Computed values

Within DFT-r2SCAN, Cr3P (space group I-4) is found to have a bulk elastic modulus of 109 GPa. TlFe2S3 (space group P21/m) was studied in DFT-r2SCAN, where its bulk elastic modulus equals 17 GPa.